| compound | space group | case | theory | result |
|---|---|---|---|---|
| monoclinic Sn₃S₂Se₄ | No. 8 | - | optB88-vdW | hole effective mass m_h* harmonically averaged over directions 0.651 mₑ |
| rhombohedral Sb | R-3m | neutral N interstitial, 32-atom cell | PBEsol | density of states within about 0.4 eV of the Fermi energy 0.331 states/eV per atom |